Calculated properties

According to rev-vdW-DF2, the band of the torsion of OH2 bonded to La (mixed with the rock of OH2 bonded to La; one mode per cell) at the reacting site after the step La-O-H* + Hf(NMe2)4 → La-O-Hf(NMe2)3* + HNMe2 (earlier: LaCp3 binds at O-H and loses Cp as CpH, then H2O replaces the grafted group's Cp with OH, releasing CpH (twice)) on hydroxylated α-cristobalite SiO2(101) (single silanols, 4.9 OH/nm²) (simulation cell of 1.6 nm²) (remark: such values missed their lab check in r2SCAN+rVV10; other bonds also changed, which the equation doesn't show; the product may have lower forms) has a harmonic wavenumber of 503 cm-1.

According to rev-vdW-DF2, the band of the wag of SiH2 bonded to Ge and Si (one mode per cell) at the reacting site after the step Si2H6(g) → Si2H5* + H* (at two bonded surface atoms (bare Si and bare Ge)) on H-terminated Si(110) (apart from the reaction site) (simulation cell of 1.3 nm²) (remark: the product may have lower forms) has a harmonic wavenumber of 698 cm-1.

According to HSE06 at r2SCAN's lattice, a vacancy–N defect pair (V_O–N_O) in cubic yttrium oxide (Ia-3) (charge 0, C1 symmetry, local vibrational mode: the only one, mainly a stretch of Y-N) (remark: its lab check passed, but had no case like this; may lie within the host's longitudinal optical band) has a harmonic wavenumber of 644 cm-1.

At the DFT-PBEsol level, a Li–B defect pair (Li_i–B_Ge) in germanium (Ge) (at the measured lattice, charge 0, C3v symmetry, local vibrational mode: the 2nd highest of 4, 2-fold degenerate) (remark: may depend on the cell's size and k-points) shows a harmonic wavenumber of 486 cm-1.

At the DFT-PBEsol level, the band of the rock of CH2 bonded to three Ru (mixed with the wag of CH2 bonded to three Ru; one mode per cell) at the reacting site after the step Me* → CH2* + H* (earlier: Me is adsorbed alone) on Ru(0001) with no preadsorbed species (simulation cell of 1.0 nm²) (remark: such values missed their lab check in r2SCAN+rVV10; the product may have lower forms) shows a harmonic wavenumber of 677 cm-1.

At the HSE06 at r2SCAN's lattice level, a La–C defect pair (La_Hf–C_O) in hafnium oxide (HfO2) (Pca2_1) (charge -1, at a 4-fold site of O, C1 symmetry, local vibrational mode: the only one, an asymmetric Hf-C-Hf stretch) (remark: its lab check passed, but had no case like this) shows a harmonic wavenumber of 882 cm-1.

According to r2SCAN+rVV10, the band of the rock of CH3 bonded to Ir (2 modes per cell) at the reacting site before the step Me* → CH2* + H* (earlier: Me is adsorbed alone) on Ir(111) with no preadsorbed species (simulation cell of 1.0 nm²) (remark: such values missed their lab check in r2SCAN+rVV10) has a harmonic wavenumber (intensity-weighted mean) of 763 cm-1 and a harmonic wavenumber with D in place of H of 563 cm-1.

According to DFT-r2SCAN, a P–B defect pair (P_Si–B_Si) in 3C-silicon carbide (3C polytype, charge 0, Cs symmetry, local vibrational mode: the highest of 4, mostly of atoms other than the defect's P and B, in a phonon gap) (remark: its lab check passed, but had no case like this) has a harmonic wavenumber of 721 cm-1.